With r2SCAN+rVV10, we obtain for La₃BiS₆ (P2₁/m, #11) a density of 5.53 g/cm³, an energy above competing phases of 7 meV/atom and a cohesive energy of 5.38 eV/atom.
Calculations on Mn3Fe2O2F8 (P42/mnm) (transition: Curie) with r2SCAN+U fit to orders yield a Curie-Weiss temperature by the fit to orders of -462 K, a magnon bandwidth by the fit to orders of 79 meV and a spin-wave stiffness by the fit to orders of 275 meV Å².
Calculations on SrGeN₂ (P2₁2₁2₁, #19) with r2SCAN meta-GGA yield a density of 5.46 g/cm³, an energy above competing phases of 20 meV/atom and a cohesive energy of 4.53 eV/atom.
With r2SCAN meta-GGA, we obtain for Ca₁₃Ni₂Sn₂ (Immm, #71) a net magnetic moment of 0.00 μB per atom.
With r2SCAN meta-GGA, we obtain for MnNiAs (P6₃/mmc, #194) a formation energy of -0.27 eV per atom.
With r2SCAN meta-GGA, we obtain for MnNi2As (Fm-3m) a formation energy of -0.18 eV per atom.
Calculations on Mn₇Sb₂S₁₀ (C2, #5) with r2SCAN+rVV10 yield a density of 3.77 g/cm³, an energy above competing phases of 29 meV/atom and a cohesive energy of 4.06 eV/atom.
With HSE06 hybrid DFT, we obtain for double perovskite Sr₂LuNbO₆ a computed band gap of 4.88 eV.
With r2SCAN meta-GGA, we obtain for YHf₂NbO₈ (Cm, #8) a computed band gap of 3.73 eV.
Calculations on BaReO3Cl3 (Cm) with r2SCAN+rVV10 yield a density of 4.58 g/cm³ and a cohesive energy of 4.86 eV/atom.
With r2SCAN meta-GGA, we obtain for Ca₃Mn₃SnGe₂ (P6̄2m, #189) a volume of 22.1 Å³ per atom.
Calculations on LiEuN (P4₂/mmc, #131) with r2SCAN+U yield an energy of the trivalent state above the divalent one of 0.32 eV per ion and a shrinkage in volume from the divalent to the trivalent state of 8.1 %.
With HSEsol, we obtain for lanthanum oxide bromide (P4/nmm, #129) a net magnetic moment of 0.00 μB per atom.
Calculations on WMn₄B₅ (I4₁/a, #88) with r2SCAN meta-GGA yield a net magnetic moment of 0.94 μB per atom.
With r2SCAN+U, we obtain for Sr3CoO4 (C2/c) (remark: the magnetic order is undecided) a largest atomic moment of 2.31 μB, a magnetisation of 0.28 T and a lead of parallel spins over the best other order of 0.0 meV per magnetic atom.
Calculations on Sr3Zn2Ga4 (P-62m) with r2SCAN meta-GGA yield a density of 4.92 g/cm³, an energy above competing phases of 21 meV/atom, a cohesive energy of 2.65 eV/atom and a states at Fermi level of 0.62 per eV per atom.